First-principles data

Calculations on a niobium dopant on a molybdenum site (Nb_{Mo}) (site 1 of 3) in hexagonal TiMoN₂ (P-6, #174) (16.7% Nb doping) with SCAN yield an average DOS within approximately ±0.4 eV of the Fermi level of 0.161 states/eV per atom.

With SCAN, we obtain for a neutral sodium vacancy defect (Vac_{Na}) in trigonal Na₂LiF₃ (P-3m1, #164) (supercell size: 24 atoms, reference: pure elements) (remark: doubtful: it includes the strain energy of another functional's geometry) a ΔEf of 6.76 eV.